DFT results

CdHg2S2Se(0 1 0) (space group Cmc2_1), 3.6 Å film by HSE06 → electron affinity 3.93 eV
ilmenite-type NiTiO3(11-20), 5.0 Å film by HISS (remark: not the ground state) → electron affinity 3.79 eV
IrInO4(0 0 1) (space group P2_1/c), 7.8 Å film by TASK → electron affinity 5.43 eV
La2PdO2(1 0 1) (space group I4/mmm), 11.3 Å film by r²SCAN → electron affinity 1.93 eV
LaFAt2 (space group R3m), two-dimensional crystal, 2 layers by HSE06+D3 (remark: doubtful: the result may have an error that comes from the set-up or the analysis) → electron affinity 3.22 eV
BaMgS2(1 0 0) (space group Pnma), 3.6 Å film by r²SCAN → electron affinity 1.94 eV
ordered W0.5Mo0.5S0.5Se1.5 (space group P2/m), two-dimensional crystal, 2 layers by rVV10 → electron affinity 4.33 eV
Ag2HgSiSe4(1 0 0) (space group I-42m), 5.8 Å film by WC → electron affinity 4.22 eV
Sr2MgBi2(1 1 0) (space group Cmc2_1), 18.8 Å film by HSE06 → electron affinity 2.41 eV
TlCdAsBr6(11-20) (space group P312), 13.9 Å film by LDA → electron affinity 4.16 eV
CsO3Cl(11-20) (space group R3m), 9.5 Å film by r²SCAN → electron affinity 0.76 eV
SnBr2 (space group P-3m1), two-dimensional crystal, 2 layers by LDA → electron affinity 4.67 eV